DFT results

Task: estimate the DFT-HSE06 result for monoclinic MgPbSn<sub>2</sub>Te<sub>4</sub> in #10.
Answer: volume 31.4 A^3/atom

Task: estimate the DFT-HSE06 result for tetragonal LaYSb<sub>2</sub>B<sub>2</sub>N<sub>2</sub> in #99 (remark: doubtful: it includes the strain energy of another functional's geometry).
Answer: E<sub>f</sub> -0.39 eV atom⁻¹

Task: estimate the DFT-PBEsol result for tetragonal CrLi<sub>8</sub> in #139 (constrained to the CrAu<sub>8</sub> lattice).
Answer: lowest q = 0 optical phonon frequency ν<sub>opt</sub> (minus sign if imaginary) 144.6 cm-1

Task: estimate the HSE03 result for tetragonal Sc<sub>2</sub>O in #129 (remark: without LO-TO splitting).
Answer: maximum zone-center phonon frequency (no LO-TO splitting) 417 cm-1

Q: What does DFT-PBEsol give for triclinic PbHg<sub>2</sub>MgTe<sub>3</sub>S in #1?
A: The E<sub>f</sub> is -0.34 eV atom⁻¹.

Task: estimate the DFT-HSE06 result for tetragonal ScZr<sub>4</sub>TiSi<sub>4</sub> in #83.
Answer: DOS within ~0.2 eV of E<sub>F</sub> 0.644 states/eV per atom

Task: estimate the DFT-r2SCAN result for trigonal MnAl<sub>2</sub>Pd<sub>9</sub> in #164.
Answer: DOS within ~0.4 eV of E<sub>F</sub> 0.727 states/eV per atom, spin polarization near the Fermi level 0.73 %, maximum zone-centre vibrational frequency of the computational cell 240.9 cm-1 and maximum site-projected spin moment 4.250 μB

Task: estimate the DFT-PBEsol result for tetragonal Na<sub>2</sub>BaSnO<sub>4</sub> in #121.
Answer: electron band mass 0.38 m_0

Q: What does DFT (LDA) give for trigonal HgAlSBr in #156 (constrained to the HgAlSCl lattice)?
A: The lowest q = 0 optical phonon frequency ν<sub>opt</sub> (minus sign if imaginary) is 28.67 cm-1.

Task: estimate the DFT-HSE06 result for 1T-silicon ditelluride (ε<sub>biax</sub> = +2.4% in the (0001) plane).
Answer: DOS within ~0.2 eV of E<sub>F</sub> 0.341 states/eV per atom and average band velocity magnitude at E<sub>F</sub> 4.019 10⁵ m/s

Q: What does DFT-HSE06 give for tetragonal K<sub>2</sub>CaMgAs<sub>2</sub> in #115?
A: The electron band mass is 0.18 m_0.

Task: estimate the DFT-HSE06 result for trigonal In<sub>2</sub>GaN<sub>2</sub>As in #156.
Answer: C33 205.4 GPa, C44 39.11 GPa, isotropic Poisson ratio (VRH) 0.319, Vickers hardness H<sub>V</sub> from an empirical formula 6.780 GPa, polycrystalline longitudinal sound velocity 5.180 km/s and polycrystalline transverse sound velocity 2.670 km/s

Q: What does DFT-HSE06 give for Mg2Sb2O7 in C2/m?
A: The calculated lowest direct band-gap energy E<sub>dir</sub> is 4.465 eV, the directional harmonic mean hole mass ⟨1/m<sub>h</sub>*⟩⁻¹ is 4.352 m_0, the Voigt–Reuss–Hill shear modulus is 37.20 GPa, the Hill-averaged Young's modulus is 98.28 GPa, the isotropic Poisson ratio (VRH) is 0.321 and the polycrystalline longitudinal sound velocity is 5.630 km/s.

Q: What does DFT-HSE06 give for LiY2AuO2Te2 in P-4m2 (+2.4% uniaxial strain along [100])?
A: The c-axis lattice parameter is 9.627 Å, the D<sub>calc</sub> is 6.977 g/cm³, the ⟨d<sub>NN</sub>⟩ is 2.524 Å, the shortest Li–neighbor distance in the first coordination shell is 2.799 Å, the first-shell Li bond distance (max.) is 2.877 Å and the average transverse strain is -0.663 %.

Q: What does PET-OMat-S (machine-learned potential) give for orthorhombic SrCaIr<sub>2</sub>Fe<sub>2</sub>Si<sub>4</sub> in #21 (constrained to the SrCaIr<sub>2</sub>Fe<sub>2</sub>Ge<sub>4</sub> lattice)?
A: The lowest q = 0 optical phonon frequency ν<sub>opt</sub> (minus sign if imaginary) is 99.30 cm-1.

Q: What does PET-OMat-S (machine-learned potential) give for hexagonal Na<sub>3</sub>Sr<sub>3</sub>P<sub>2</sub>Sb in #189?
A: The lowest q = 0 optical phonon frequency ν<sub>opt</sub> (minus sign if imaginary) is 71.28 cm-1.